Computed values

PBEsol on HSE06 geometries gives a La$_{\mathrm{Hf}}$-V$_{\mathrm{O}}$ pair in monoclinic HfO$_{2}$ (space group P2$_{1}$/c, no. 14) (charge +2, spin 1/2, on the O site with 3 Hf at a mean 2.08 Å, about C1 symmetry, nucleus: Hf with 7 O at 2.06 to 2.18 Å, 4.34 Å from the atom with the most spin) (remark: the isotropic part lacks core polarization) an isotropic ¹⁷⁷Hf hyperfine coupling a of 3.69 MHz and an axial ¹⁷⁷Hf hyperfine coupling b (A∥ = a + 2b) of 1.09 MHz. r2SCAN on HSE06 geometries predicts that N$_{\mathrm{O}}$ in zircon-type HfSiO$_{4}$ (charge +2, spin 1/2, about C1 symmetry, nucleus: Hf with 7 O at 2.01 to 2.46 Å and 1 N at 2.19 Å, 2.19 Å from the atom with the most spin) (remark: a lower, rearranged state exists; the isotropic part lacks core polarization) has an isotropic ¹⁷⁷Hf hyperfine coupling a of -13.9 MHz and an axial ¹⁷⁷Hf hyperfine coupling b (A∥ = a + 2b) of -0.57 MHz. DFT-HSE06 predicts that Cu on Hf's site in HfZrO4 (space group Pc) (polar orthorhombic phase, Hf and Zr in alternate (001) planes, charge 0, spin 3/2, about C1 symmetry, nucleus: Hf with 7 O at 2.01 to 2.36 Å, 4.01 Å from the atom with the most spin) (remark: hardly checked against measurements for such a metal; a lower, rearranged state exists; the isotropic part lacks core polarization) has an isotropic ¹⁷⁷Hf hyperfine coupling a of -4.13 MHz and an axial ¹⁷⁷Hf hyperfine coupling b (A∥ = a + 2b) of 0.09 MHz.